DFT results

With DFT-LDA, we obtain for Al-site Na (Na_{Al}) in chalcopyrite silver aluminium selenide (I-42d) (25% Na-doped) (remark: doubtful) a total magnetic moment per cell of 0.382 μ_B and a largest atomic spin magnetic moment of 0.083 μ_B.
With DFT (PBEsol), we obtain for N-site S (S_{N}) (3-fold site) in SrN6 (Fddd) (sublattice concentration 1/36) a total magnetic moment per cell of 1 μ_B and a largest atomic spin magnetic moment of 0.170 μ_B.
Calculations on a neutral Cr-on-Ti antisite in Cr2TiHf2N5 (R-3m) (40-atom cell) with r2SCAN+rVV10 (remark: doubtful) yield a total magnetic moment per cell of 22.05 μ_B.
Calculations on V substituting for Si in monoclinic Cu2SiS3 (Cc) (1 in 6) with r2SCAN meta-GGA yield a total magnetic moment per cell of 1 μ_B and a largest atomic spin magnetic moment of 1.312 μ_B.
Calculations on a neutral Sr vacancy in SrPb3Te4 (Cmmm) (32-atom cell) with r2SCAN meta-GGA (remark: doubtful: the moment doesn't fit the electron count, so bands are partly filled on this k-mesh) yield a total magnetic moment per cell of 0.692 μ_B and a largest atomic spin magnetic moment of 0.124 μ_B.
With r2SCAN+D3(BJ), we obtain for a neutral F vacancy defect (Va_{F}) (site 1 of 2) in RbH4VO2F4 (C2/c) (simulation box of 24 atoms) a total magnetic moment per cell of 5 μ_B and a largest atomic spin magnetic moment of 2.219 μ_B.
With AM05, we obtain for a neutral interstitial F atom (F_{i}) in ScSi2NbO8 (I-4) (simulation box of 48 atoms) a total magnetic moment per cell of 1 μ_B and a largest atomic spin magnetic moment of 0.472 μ_B.
With r2SCAN+D3(BJ), we obtain for Zr-site Bi (Bi_{Zr}) (next to 2 S and 4 Se) in HfZr3S3Se5 (Cm) (sublattice concentration 1/6) (remark: doubtful) a total magnetic moment per cell of 0.258 μ_B and a largest atomic spin magnetic moment of 0.031 μ_B.
Calculations on Li-site Cd (Cd_{Li}) (8-fold site) in Li9NS3 (Pm-3m) (sublattice concentration 1/36) with r2SCAN meta-GGA yield a total magnetic moment per cell of 1 μ_B and a largest atomic spin magnetic moment of 0.104 μ_B.
With HSE06 hybrid DFT, we obtain for a neutral P vacancy defect (Vac_{P}) (site 4 of 6) in InAl2P3 (P3m1) (simulation box of 48 atoms) (remark: doubtful) a total magnetic moment per cell of 0.500 μ_B and a largest atomic spin magnetic moment of 0.066 μ_B.
Calculations on Si-site Mn (Mn_{Si}) in beta-molybdenum disilicide (sublattice concentration 1/18) with DFT (PBEsol) (remark: doubtful: the moment doesn't fit the electron count, so bands are partly filled on this k-mesh) yield a total magnetic moment per cell of 3.599 μ_B and a largest atomic spin magnetic moment of 3.066 μ_B.
With DFT-LDA, we obtain for a neutral Ga vacancy defect (Vac_{Ga}) (site 2 of 3) in Y2MnNi3Ga4 (P-4m2) (simulation box of 30 atoms) (remark: doubtful) a total magnetic moment per cell of 9.79 μ_B.
With r2SCAN meta-GGA, we obtain for Sn-site Be (Be_{Sn}) in 2H-tin(IV) sulfide (sublattice concentration 1/9) (remark: doubtful: the moment doesn't fit the electron count, so bands are partly filled on this k-mesh) a total magnetic moment per cell of 1.479 μ_B and a largest atomic spin magnetic moment of 0.185 μ_B.
With r2SCAN+D3(BJ)-ATM, we obtain for a neutral Sb vacancy defect (Vac_{Sb}) (site 1 of 3) in Al5P2Sb3 (R3m) (simulation box of 70 atoms) (remark: doubtful: the moment doesn't fit the electron count, so bands are partly filled on this k-mesh) a total magnetic moment per cell of 0.681 μ_B and a largest atomic spin magnetic moment of 0.067 μ_B.
With r2SCAN+D3(BJ), we obtain for a neutral Hf vacancy defect (Vac_{Hf}) (4-fold site) in Hf3ZrS5Te3 (Pm) (simulation box of 24 atoms) a total magnetic moment per cell of 0.000 μ_B and a largest atomic spin magnetic moment of 0.000 μ_B.
Calculations on Cu-site Rh (Rh_{Cu}) in wurtz-stannite Cu2CdSiS4 (sublattice concentration 1/8) with r2SCAN+rVV10 yield a total magnetic moment per cell of 2 μ_B and a largest atomic spin magnetic moment of 1.225 μ_B.